Simulation summary

| compound | space group | case | functional | remark | result |
|---|---|---|---|---|---|
| amorphous In-Zn oxide (In:Zn = 5:1) | - | In atom (neighbours O at 2.11, 2.14, 2.17, 2.17 and 2.30 Å; nearest metal Zn at 3.00 Å; 2.15 Å from the defect) at an O vacancy (charge +2; the missing O was bonded to 4 In; nearest metals In at 2.1 Å, In at 2.2 Å, In at 2.4 Å, In at 2.8 Å and In at 3.6 Å) | HSE06 ΔSCF on r2SCAN geometries | not checked against measurements; a learned potential made the glass; without the cell's charged background, about 0.2 eV higher per unit of positive charge | XPS chemical shift ΔE_b of the In 3d level relative to its mean in the defect-free film 0.58 eV |
| Al on Zr's site in a stack of orthorhombic Hf0.5Zr0.5O2 between W(001) electrodes with 6.0 more O per nm² | - | 7-fold O-coordinated site in o-Hf₀.₅Zr₀.₅O₂, 3.1 Å from the outer electrode plane at interface 1, 7.5×10¹³ cm⁻² | HSE06 | one site in one model; only its sign was checked against measurements | change in electron barrier height, ΔΦ_B,n (positive = higher EWF) -0.05 eV |
| oxygen vacancy (V_O) in amorphous indium gallium zinc oxide with In:Ga:Zn = 3:2:1 | - | - | DD-PBE0 + transition-state theory with r2SCAN prefactors | a learned potential made the glass; not checked against measurements | σ_Ea of the defect diffusion coefficient over samples, charge +2, 100 to 400 °C 0.19 eV |
| a-In–Ga–Zn–O with cation ratio In:Ga:Zn = 5:1:3 | - | In atom (bonded to 5 O; to 6 O without the defect; 2.47 Å from the defect) at an O vacancy (charge +2; the missing O was bonded to 3 In and 1 Zn; nearest metals Zn at 2.1 Å, In at 2.5 Å, In at 2.8 Å, In at 2.9 Å and Zn at 3.2 Å) | LAK on r2SCAN geometries | such values missed their lab check, which had only other elements; a learned potential made the glass; includes a lasting rearrangement of the glass | C_Q (e²qQ/h) of ¹¹⁵In 211 MHz |
| Ir | No. 225 | interstitial C paired with interstitial N, separated by 3.36 Å, 1 host atom adjacent to both, 6 Ir around C, 4 Ir around N, 108-site supercell | PBEsol on rescaled r2SCAN geometries | not checked against measurements; may not be converged with the cell's size | binding energy of the complex (positive if association is favoured) -0.207 eV |
| gas-phase electron-impact dissociative ionization e + AlH₂I → AlHI⁺ + H + 2e | - | - | B2GP-PLYP-D3(BJ)//ωB97X-D3(BJ) | not checked against measurements | 0 K thermochemical limit for the reaction 10.47 eV |
| gaseous CF3COMe⁻ | - | doublet, anion of: 1,1,1-trifluoroacetone | ωB97X-D3(BJ) | - | longest C–F bond length 1.413 Å |
| V_O–2H complex near the a-Al₂O₃/bixbyite In₂O₃(001) interface | - | d_int = 1.9 Å (in a-Al₂O₃, from interface #1) | HISS | one site in one model; includes a wider rearrangement of the stack; a lower structure may be missing; the passivant doesn't stay bonded at the defect; not checked against measurements | passivation reaction energy with respect to H₂ molecules, with the Fermi level at midgap of bixbyite In₂O₃ (negative = exothermic) -3.00 eV |
| SiHCl* → SiCl* + H* on the Ni/Si-terminated NiSi(010) surface (lattice parameters b < a < c) | - | - | harmonic transition-state theory on rev-vdW-DF2 | this method missed its lab check on barriers; the saddle has no imaginary mode on a rigid slab | base-10 logarithm of the forward reaction rate constant in s⁻¹ at 200 °C 10.1; base-10 logarithm of the forward reaction rate constant in s⁻¹ at 300 °C 10.6; base-10 logarithm of the forward reaction rate constant in s⁻¹ at 400 °C 10.9; 300 °C reverse rate constant per site at unit coverages, log10(k/s⁻¹) 7.7 |
| amorphous SiO₂ slab terminated with OH at an areal density of 4.1 nm⁻² | - | etch step (*O)2SiF2 + FNO(g) → (*O)SiF3 + *ONO (FNO breaking the Si-O back bond; once the site has reacted with 1 HF), central Si with r(Si–F) = 1.57, 1.58 Å and r(Si–O) = 1.60, 1.61 Å before reaction, scissile bond 1.61 Å, A_cell = 1.45 nm² | RPBE//r2SCAN+rVV10 | not checked against measurements; one patch of a glass that a learned potential made; one site of one small amorphous model; the surface is metastable, as it has a lower form | pre-reaction adsorption energy (negative = favorable) -0.14 eV; ΔE (separated reactants → product) -0.12 eV; energy of reaction from isolated reactants to product at the most favorable site sampled -0.08 eV |
| the gas-phase reaction Pb(NEt2)4 → Pb(NHEt)(NEt2)3 + C2H4 | - | - | r2SCAN-D4//PBE0-D3(BJ) | not checked against measurements | molar enthalpy of reaction, Δ_rH_m, at 298 K 80.7 kJ mol⁻¹ |
| gaseous Zr(OMe)3(SMe) | - | name: (methanethiolato)trimethoxozirconium | ωB97X-D3(BJ) | - | Zr–O distance (center to ligand) 1.914 Å; distance between the zirconium and sulfur atoms 2.446 Å; min ∠O-Zr-O 110 degrees; ∠(O–Zr–O)_max 111 degrees; narrowest O–Zr–S angle 107 degrees; θ_max(O–Zr–S) 109 degrees |
| gas-phase reaction Sn(iPr-fmd)2 → Sn(iPr-fmd) + iPr-fmd | - | iPr-fmd: N,N'-diisopropylformamidinato | r2SCAN-D4//PBE0-D3(BJ) | not checked against measurements | bond dissociation enthalpy at 298 K 286.4 kJ mol⁻¹ |
| InGaZnO₄ | No. 10 | calcium diffusing interstitially, with its cations ordered, path: the lowest for long-range travel along one line, charge +2 | r²SCAN | a rival form or path lies close; not checked against measurements | migration volume (positive if pressure raises the barrier) 0.0 Å³; biaxial strain sensitivity of the activation energy for migration, (001) plane, tension positive -29 meV/%; strain coefficient of the migration energy under uniaxial tension along [100] -6 meV/% |
| C impurity at the (202̄1) symmetric tilt boundary with [12̄10] tilt axis in hexagonal close-packed Ru | - | one solute per 0.72 nm² of boundary area | RPBE | only its sign in r2SCAN was checked against measurements | change in ideal work of separation per segregant atom, Rice-Wang thermodynamic model, segregant remaining at its as-fractured site (negative if embrittling) 0.00 eV |
| YAG (Y₃Al₅O₁₂) | - | Mo_Al defect, 16a site, CN = 6 (O), d_avg = 1.92 Å | r²SCAN | the spin is unsure | number of unpaired spins in charge state +3 0.0; number of unpaired spins in charge state +2 1; number of unpaired spins in charge state +1 2; number of unpaired spins in charge state 0 3; local magnetic moment on the Mo atom in charge state +2, within its PAW sphere 0.85 μ_B; local magnetic moment on the Mo atom in charge state +1, within its PAW sphere 1.69 μ_B |
| SiI3OC(CH3)(CHC(CH3)(O)) adsorbed on Si-terminated NiSi2(111) | - | - | detailed balance with unit sticking on rev-vdW-DF2 | this method missed its lab check on binding energies; a lower, chelated state may have been missed | log10(k_des/s⁻¹) at 200 °C -0.3; log10(k_des/s⁻¹) at 300 °C 3.2; log10(k_des/s⁻¹) at 400 °C 5.7 |
| a-Al₂O₃ slab with 7.2 surface OH per nm² | - | reaction [C6H5S]* + Mo(CO)6 → [C6H5S]Mo(CO)5* + CO at a full inhibitor layer of benzenethiol (bound by PhSH + OH* → C6H5S* + H2O; 2.7 per nm²), 1.11 nm² periodic slab, gas held at 10 Pa | transition-state theory on optB88-vdW//r2SCAN+rVV10 | not checked against measurements; from a constrained structure, not a true saddle; one patch of a glass that a learned potential made; the slab has a lower form; with estimated vibrations | Arrhenius activation energy E_a with the adsorbed state as initial state, T = 250 °C 1.35 eV; decadic logarithm of the rate coefficient in s⁻¹ for reaction out of the adsorbed state at 250 °C -0.7; log10(k_−1/s⁻¹) for the reverse step at 250 °C 6.0; log10 of the reactive sticking coefficient at 250 °C -7.9 |
| ScF₃(100) at its fivefold site | - | reaction Sc(C2H5)* + 2 F* → Sc vacancy + ScF2(C2H5)(g) at a top Sc atom (originally bonded to 5 F), in-plane supercell area: 1.62 nm2 | r2SCAN+rVV10 | not checked against measurements; the vacancy's form may be peculiar to r2SCAN+rVV10 | energy change on desorption of the etch product 5.02 eV |
| phosphosilicate glass with one P to eight Si (modelled as Si32P4O74) | - | one CH4 molecule, at one cell's bottleneck, centred 2.82 Å from the nearest atom of the undisturbed glass, closest contact H to O 2.44 Å | r2SCAN on r2SCAN+rVV10 geometries | not checked against measurements; the glass is a bond-switching model; bonds of the glass change; the gas only turns or shifts at the saddle; counted from a lower form of the glass; one of the path's saddles is unconfirmed, so the barrier may be too low | gas permeation barrier, taken as the maximum insertion energy along the easiest path through the glass with respect to the free gas 1.55 eV; overall diffusion barrier along the optimal minimum-energy path (MEP) through the glass, referenced to the lowest-energy site 1.59 eV |
| HfCuGa | No. 194 | r2SCAN-optimized geometry | PBEsol + Boltzmann transport with a constant mean free path | not checked against measurements; the lattice has imaginary phonons at 295 K in one or more functionals | transverse Lorentz-force magnetoresistance Δρ/ρ (mean over three axes, B × MFP = 100 T nm) 1.8 %; transverse Lorentz-force magnetoresistance Δρ/ρ (mean over three axes, B × MFP = 1000 T nm) 36 %; longitudinal orbital MR ratio [ρ(B) − ρ(0)]/ρ(0) at Bℓ = 100 T nm, three-axis mean 1.1 %; longitudinal orbital MR ratio [ρ(B) − ρ(0)]/ρ(0) at Bℓ = 1000 T nm, three-axis mean 17 % |
| a-In–Ga–Zn–O with cation ratio In:Ga:Zn = 4:1:1 | - | Ga atom (neighbours O at 1.79, 1.84, 1.85 and 1.92 Å; nearest metal In at 3.00 Å), sample 2, generated by quenching, no defect introduced | LAK ΔSCF on r2SCAN geometries | not checked against measurements; a learned potential made the glass | XPS chemical shift ΔE_b of the Ga 2p level relative to its mean in the defect-free film -0.14 eV |
| 3C-SiC | F-43m | Gd on C's site | HSE06 | - | minimum Gd–Si interatomic distance in charge state +4 2.49 Å; Gd displacement from the ideal lattice site, charge state +4 0.98 Å; minimum Gd–Si interatomic distance in charge state +3 2.47 Å; Gd displacement from the ideal lattice site, charge state +3 0.99 Å; minimum Gd–Si interatomic distance in charge state +2 2.48 Å; Gd displacement from the ideal lattice site, charge state +2 0.92 Å |
| gas-phase reaction InH2Ph → InH2 + Ph | - | - | CCSD(T)//PBE0-D3(BJ) | not checked against measurements | bond dissociation enthalpy at 298 K 316.2 kJ mol⁻¹ |